Computed values

SnHg$_3$Se$_4$ (100) surface in I-42m, 6.3 Å thick film by r2SCAN → IP 5.79 eV
Y$_2$NiCuC in P4/mmm, $\mathrm{C_{Ni}}^{0}$ defect, 30-atom simulation cell by PBEsol → D(E) averaged from about 0.4 eV below to about 0.4 eV above E$_F$ 0.648 states/eV per atom
TiWCo4 in P-6m2, V substituting for Ti, 1 in 6 by r²SCAN+rVV10 → D(E) averaged from about 0.4 eV below to about 0.4 eV above E$_F$ 1.110 states/eV per atom, spin polarisation in the vicinity of the Fermi level -28.08 %, net spin magnetic moment per cell 42.09 Bohr magnetons, largest local spin magnetic moment μ$_{spin}$ 1.777 Bohr magnetons
UPdSn in P6$_3$/mmc, $\mathrm{V_{Pd}}^{0}$ defect, 36-atom simulation cell by PBEsol → D(E) averaged from about 0.4 eV below to about 0.4 eV above E$_F$ 1.525 states/eV per atom, spin polarisation in the vicinity of the Fermi level 50.15 %, net spin magnetic moment per cell 32.43 Bohr magnetons, largest local spin magnetic moment μ$_{spin}$ 2.103 Bohr magnetons
CoTiRhSe$_4$ (010) surface in Cm, 5.2 Å thick film by HSE06 → electron affinity (EA) 4.74 eV
MgMo2Si2 in P4/mbm by r2SCAN → lattice parameter a 6.605 Å, lattice constant c 3.323 Å
Ti$_4$MoAl$_3$ in P4/mmm, $\mathrm{Ge_{Al}}$ defect (site 2 of 3), 1 in every 12 substituted by LDA → D(E) averaged from about 0.4 eV below to about 0.4 eV above E$_F$ 0.797 states/eV per atom
Fr$_2$RbBiF$_6$ in Fm-3m, $\mathrm{Rb_{Fr}}^{0}$ defect, 40-atom simulation cell by DD-RSH-CAM → theoretical largest gap near E$_F$ 8.599 eV, theoretical energy gap between occupied and unoccupied states 8.599 eV